Ba2O6P2Sr (C2/m, #12), on the lattice of Ba2SrB2O6 | PBEsol (remark: without LO-TO splitting) | top optical phonon: 948 cm-1
C2NbW (Pmm2, #25) | r²SCAN+rVV10 | energy of formation: -0.22 eV/atom
As2La3P (Immm, #71) | PET-OMAD-S (machine-learned potential) | volume: 28.3 Å³/atom
H4LaLu (P4/nmm, #129), 2 + 2 superlattice | r2SCAN | phonon-limited resistivity at 300 K: 22.3 μΩ cm